{"formula": "bare (110) surface of rutile TiO2", "case": "surface Ti atom (bonded to 5 O, and to N of the adsorbate; 1.0 Å below the adsorbate-free surface's top heavy atom) beside the adsorbed product of the step NH3 → NH2* + H* (NH3 dissociates at a bond to H), adsorbed at an areal density of 0.87/nm²", "xc": "HSE06 ΔSCF on r2SCAN+rVV10 geometries", "remark": "the product may have lower forms; less sure, as electrons probably drifted into a level that the hole pulls down; less sure for a transition metal in a compound", "ΔBE(Ti 2p3/2) vs. the substrate peak [eV]": -0.02}